First-principles data

Within r²SCAN, an In_Sn center in SnSi₅Ge₆ (P3m1) (1 in 4) is found to have a ΔE_sub of -0.1 eV.
Sn substituting for Al (site 2 of 2) in GaAlAs2 (P3m1) (1 in 8) was studied in PET-MAD-S 1.6+D3(BJ) (machine-learned potential), where its ΔE_sub equals 1.2 eV.
Within MACE-MPA-0 (machine-learned potential), a Sc_Nb center in KSrNbPO₆ (F-43m) (1 in 4) is found to have a ΔE_sub of -4.9 eV.
Within rev-vdW-DF2, a Co_Cr center in FeCr₂S₄ (I4₁/amd) (1 in 8) (remark: doubtful: it includes the strain energy of another functional's geometry) is found to have a ΔE_sub of 0.8 eV.